DFT results

With r²SCAN molecular dynamics, we obtain for the recoil ejection of SiO(CH3) from the surface of α-cristobalite SiO2(101) surface carrying 4.9 OCH3 per nm² (outward momentum normal to the surface imparted to the entire SiO(CH3) moiety, attached via 3 Si–O bonds with its Si lying 3.33 Å beneath the topmost atom, 1.63 nm² simulation cell, 0 K) (remark: not checked against measurements; a weaker kick already tears the group apart; the threshold for a recoil of one of its atoms alone could be quite different) a critical recoil energy of 30.8 eV and an E_th(recoil)/E_removal(frozen atoms) of 1.93.
With r²SCAN molecular dynamics, we obtain for the recoil ejection of H from the surface of H/Si(110) (initially one H atop each surface Si) with 1.6 × 10¹⁴ cm⁻² of added HF (H bonded to 1 surface Si atom and 0.71 Å lower than the highest atom, initial velocity along the outward normal, 1.25 nm² supercell, T = 0 K) (remark: this method missed its lab check on differences between elements' cohesive energies) a critical recoil energy of 4.32 eV and an E_th(recoil)/E_removal(frozen atoms) of 1.11.
Calculations on the recoil ejection of F from the surface of initially clean Mo(110) with 21.5 F atoms added per nm² (T = 0 K, cell area A = 0.84 nm², outward recoil ⊥ surface, outermost F bound to 1 surface Mo) with r²SCAN molecular dynamics (remark: this method missed its lab check on differences between elements' cohesive energies) yield a critical recoil energy of 5.59 eV and an E_th(recoil)/E_removal(frozen atoms) of 1.06.
With r²SCAN molecular dynamics, we obtain for the recoil ejection of GaF from the surface of initially bare amorphous InGaZnO4, with O replaced by 2 F at 0.9 per nm² (kick along the outward normal to the group GaF as a whole with ligands that it shared with its neighbours, which has 3 Ga-O, 1 Ga-F and 1 F-In bonds to the surface and whose Ga lies 1.48 Å below the highest atom, 1.16 nm² cell at 0 K) (remark: not checked against measurements; it passes close to another atom; a learned potential made the glass; the threshold for a recoil of one of its atoms alone could be quite different) an E_th (Ga ejected as GaFO) of 16.7 eV.
Calculations on the recoil ejection of HBr from the surface of initially bare monoclinic HfO2(-111), then modified (added HBr: 6.9 per nm²) (kick along the outward normal to the group HBr as a whole, which has no covalent bonds to the surface and whose Br is outermost, 1.31 nm² cell at 0 K) with r²SCAN molecular dynamics (remark: not checked against measurements) yield a critical recoil energy of 0.301 eV and an E_th(recoil)/E_removal(frozen atoms) of 0.83.
With r²SCAN molecular dynamics, we obtain for the recoil ejection of Ga from the surface of β-Ga2O3(010), bare and reconstructed (recoil of an Ga lying 0.29 Å below the topmost atom (4 Ga-O bonds to the surface) at 25° to the outward normal, random open azimuth, 1.37 nm² supercell at 0 K) (remark: not checked against measurements; a weaker kick sends it skimming sideways, and might free it in the end) a critical recoil energy of 14.8 eV and an E_th(recoil)/E_removal(frozen atoms) of 1.33.
Calculations on the recoil ejection of AlCl(OH2) from the surface of non-crystalline Al2O3 with OH, rearranged, then with added HCl at an areal density of 3.6 nm⁻² (outward momentum normal to the surface imparted to the entire AlCl(OH2) moiety, attached via 3 Al–O bonds with its Al lying 1.47 Å beneath the topmost atom, 1.11 nm² simulation cell, 0 K) with r²SCAN molecular dynamics (remark: not checked against measurements; may be off, as the trajectory didn't conserve energy well; a learned potential made the glass; the threshold for a recoil of one of its atoms alone could be quite different) yield an E_th (Al ejected as AlCl(OH)2) of 10.2 eV.
With r²SCAN molecular dynamics, we obtain for the recoil ejection of Ga(NH2) from the surface of GaN(10-10), with one NH2 on each top Ga and one H on each top N (kick along the outward normal to the group Ga(NH2) as a whole, which has 3 Ga-N bonds to the surface and whose Ga lies 2.47 Å below the highest atom, 0.99 nm² cell at 0 K) (remark: not checked against measurements; may be off, as the trajectory didn't conserve energy well; the threshold for a recoil of one of its atoms alone could be quite different) a critical recoil energy of 12.3 eV and an E_th(recoil)/E_removal(frozen atoms) of 1.66.
Calculations on the recoil ejection of InF from the surface of fluorinated bixbyite In2O3(111), with 10.1 F per nm² (InF with its bridging ligands kicked collectively along the outward normal, 2 In–O + 3 In–F + 1 F–In bonds to the surface, In depth 1.32 Å below the top atom, cell area 1.78 nm², 0 K) with r²SCAN molecular dynamics (remark: not checked against measurements; it probably comes clear as an ion, and the cost of making it neutral is counted; the threshold for a recoil of one of its atoms alone could be quite different) yield an E_th (In ejected as InF4) of 11.7 eV.